Within r2SCAN with HSE06 band edges + a polaron self-interaction correction, Zn_{Ga} in corundum-type gallium sesquioxide (in the growth that favours it most, with chemical potentials relative to the elements of -2.65 eV for Zn and -3.53 eV for Ga) (remark: not checked against measurements) is found to have an E_form at the VBM (q = 0) of 2.19 eV.

Interstitial Si in zinc-blende CdS [F-43m] (with the pure elements as reservoirs) was studied in HSE06 hybrid DFT (remark: a lower state may be missing; not checked against measurements), where its E_form at the VBM (q = 0) equals 3.80 eV.

Within HSE06 hybrid DFT, H on O's site in hexagonal La2O3 [P-3m1] (on the 1a site with 6 La + 6 O neighbours at a mean 2.94 Å, with the pure elements as reservoirs) (remark: not checked against measurements) is found to have an E_form at the VBM (q = 0) of 5.59 eV.

Fe_{Ti} in macedonite (lead(II) titanate) (in the growth that favours it most, with chemical potentials relative to the elements of -2.59 eV for Fe and -8.05 eV for Ti) was studied in r2SCAN with HSE06 band edges (remark: not checked against measurements), where its E_form at the VBM (q = +1) equals 0.60 eV, its E_form at the VBM (q = 0) equals 1.05 eV, its E_form at the VBM (q = -1) equals 1.36 eV, its E_form at the VBM (q = -2) equals 3.76 eV and its formation energy for E_F in the middle of the band gap equals -0.17 eV.

Au_{Ga} in zinc-blende gallium monoarsenide [No. 216] (in the growth that favours it most, with chemical potentials relative to the elements of 0 eV for Au and -0.83 eV for Ga) was studied in r2SCAN with HSE06 band edges (remark: the defect may not keep this charge in a larger cell; not checked against measurements), where its E_form at the VBM (q = +1) equals 1.64 eV.

Within r2SCAN with HSE06 band edges, As_{O} in wurtzite beryllium monoxide (in the growth that favours it most, with chemical potentials relative to the elements of -0.3 eV for As and -5.85 eV for O) (remark: not converged with the cell's size; not checked against measurements) is found to have an E_form at the VBM (q = +2) of 0.40 eV, an E_form at the VBM (q = +1) of 3.44 eV, an E_form at the VBM (q = 0) of 7.26 eV, an E_form at the VBM (q = -1) of 12.08 eV and a formation energy for E_F in the middle of the band gap of 7.26 eV.

Within r2SCAN with HSE06 band edges, Si_{O} in trigonal lithium metaniobate (in the growth that favours it most, with chemical potentials relative to the elements of -1.95 eV for Si and -3.56 eV for O) (remark: not checked against measurements) is found to have an E_form at the VBM (q = +4) of -10.74 eV, an E_form at the VBM (q = +3) of -6.28 eV, an E_form at the VBM (q = +2) of -2.50 eV, an E_form at the VBM (q = +1) of 1.86 eV and an E_form at the VBM (q = 0) of 6.47 eV.

Within r2SCAN with HSE06 band edges + a hydrogenic model with r2SCAN's band mass, Ge_{Y} in Al₃N₄Y [No. 8] (an ordered alloy, in the growth that favours it most, with chemical potentials relative to the elements of 0 eV for Ge and -2.89 eV for Y) (remark: the host itself is unstable; the chemical potentials are unsure; not checked against measurements) is found to have an E_form at the VBM (q = 0) of -0.27 eV.

Within r2SCAN with HSE06 band edges, Fᵢ in CuAu-I AlAs₂Ga (an ordered alloy, in the growth that favours it most, with chemical potentials relative to the elements of -4.75 eV for F) (remark: a lower state may be missing; not checked against measurements) is found to have an E_form at the VBM (q = +1) of 2.37 eV, an E_form at the VBM (q = -1) of 2.66 eV and a formation energy for E_F in the middle of the band gap of 1.74 eV.

Within r2SCAN+rVV10 with HSE06 band edges, Fᵢ in hexagonal boron nitride (in the growth that favours it most, with chemical potentials relative to the elements of -3.43 eV for F) (remark: a lower state may be missing; not checked against measurements) is found to have an E_form at the VBM (q = -1) of 4.57 eV and a formation energy for E_F in the middle of the band gap of 1.81 eV.

Within HSE06 hybrid DFT, Arᵢ in rutile titanium(IV) oxide (with the pure elements as reservoirs) (remark: a lower state may be missing; not checked against measurements) is found to have an E_form at the VBM (q = 0) of 6.95 eV.

Tiᵢ in sinoite (disilicon dinitride oxide) (in the growth that favours it most, with chemical potentials relative to the elements of -1.62 eV for Ti) was studied in r2SCAN with HSE06 band edges (remark: a lower state may be missing; the guest may have taken a host atom's site; not checked against measurements), where its E_form at the VBM (q = -2) equals 15.78 eV.

Moᵢ in wurtzite gallium mononitride [No. 186] (in the growth that favours it most, with chemical potentials relative to the elements of -0.16 eV for Mo) was studied in r2SCAN with HSE06 band edges (remark: a lower state may be missing; an unsure finite-size correction; not checked against measurements), where its E_form at the VBM (q = +5) equals 2.04 eV, its E_form at the VBM (q = +4) equals 2.00 eV and its E_form at the VBM (q = +3) equals 2.71 eV.

Within r2SCAN with HSE06 band edges, Cu on Zr's site in ZrO2 [P42/nmc] (in the growth that favours it most, with chemical potentials relative to the elements of -0.47 eV for Cu and -8.96 eV for Zr) (remark: not checked against measurements) is found to have an E_form at the VBM (q = +6) of -6.03 eV, an E_form at the VBM (q = +4) of -2.24 eV, an E_form at the VBM (q = +3) of -0.60 eV, an E_form at the VBM (q = +2) of 0.43 eV, an E_form at the VBM (q = +1) of 1.96 eV and an E_form at the VBM (q = 0) of 3.65 eV.

Within r2SCAN+rVV10 with HSE06 band edges, Crᵢ in zinc-blende ZnTe (in the growth that favours it most, with chemical potentials relative to the elements of 0 eV for Cr) (remark: a lower state may be missing; the defect may not keep this charge in a larger cell; an unsure finite-size correction; not checked against measurements) is found to have an E_form at the VBM (q = +3) of 1.08 eV.

C_{N} in anosovite-type tritantalum pentanitride (on the 4c site with 4 Ta neighbours at a mean 2.14 Å, with chemical potentials relative to the elements of 0 eV for C and -1.02 eV for N) was studied in r2SCAN with HSE06 band edges (remark: not checked against measurements), where its E_form at the VBM (q = +4) equals -2.29 eV.

Sc_{Mg} in rutile magnesium difluoride (in the growth that favours it most, with chemical potentials relative to the elements of 0 eV for Sc and -0.15 eV for Mg) was studied in r2SCAN with HSE06 band edges (remark: not checked against measurements), where its E_form at the VBM (q = +1) equals -6.68 eV, its E_form at the VBM (q = 0) equals 1.01 eV, its E_form at the VBM (q = -1) equals 11.35 eV and its formation energy for E_F in the middle of the band gap equals -1.95 eV.

P_{Zn} in sphalerite zinc monoselenide (with the pure elements as reservoirs) was studied in HSE06 hybrid DFT (remark: not checked against measurements), where its E_form at the VBM (q = -1) equals 6.18 eV.

As on O's site in HfZrO4 [Cmmm] (on the 4g site with 1 Hf + 2 Zr neighbours at a mean 2.10 Å, in the growth that favours it most, with chemical potentials relative to the elements of 0 eV for As and -4.18 eV for O) was studied in r2SCAN with HSE06 band edges (remark: an unsure finite-size correction; the host itself is unstable; the chemical potentials are unsure; not checked against measurements), where its E_form at the VBM (q = +5) equals -9.89 eV.

Within r2SCAN+rVV10 with HSE06 band edges, Ta_{Ga} in zinc-blende gallium(III) antimonide (in the growth that favours it most, with chemical potentials relative to the elements of -0.41 eV for Ta and -0.32 eV for Ga) (remark: an unsure finite-size correction; the defect may not keep this charge in a larger cell; not checked against measurements) is found to have an E_form at the VBM (q = +2) of 3.01 eV and an E_form at the VBM (q = -3) of 6.32 eV.

Ruᵢ in ferroelectric lithium metatantalate [No. 161] (in the growth that favours it most, with chemical potentials relative to the elements of 0 eV for Ru) was studied in r2SCAN with HSE06 band edges (remark: a lower state may be missing; an unsure finite-size correction; not checked against measurements), where its E_form at the VBM (q = +6) equals -11.12 eV, its E_form at the VBM (q = +5) equals -10.66 eV and its E_form at the VBM (q = +4) equals -8.98 eV.

Within r2SCAN+rVV10 with HSE06 band edges + a hydrogenic model with r2SCAN's band mass, Ta_{Mo} in molybdenite (moly disulfide) [No. 194] (in the growth that favours it most, with chemical potentials relative to the elements of -3.19 eV for Ta and -2.54 eV for Mo) (remark: not checked against measurements) is found to have an E_form at the VBM (q = 0) of 0.16 eV.

Within r2SCAN with HSE06 band edges + a hydrogenic model with r2SCAN's band mass, Cl on O's site in tetragonal BaTiO3 [P4mm] (on the 1b site with 2 Ti neighbours at a mean 2.05 Å, in the growth that favours it most, with chemical potentials relative to the elements of -3.58 eV for Cl and -4.87 eV for O) (remark: the perfect host is probably unstable at 0 K; not checked against measurements) is found to have an E_form at the VBM (q = 0) of 2.29 eV.

Cu on Mg's site in MgO [Fm-3m] (in the growth that favours it most, with chemical potentials relative to the elements of -0.47 eV for Cu and -4.85 eV for Mg) was studied in r2SCAN with HSE06 band edges (remark: the defect may not keep this charge in a larger cell; an unsure finite-size correction; not checked against measurements), where its E_form at the VBM (q = +3) equals -1.03 eV.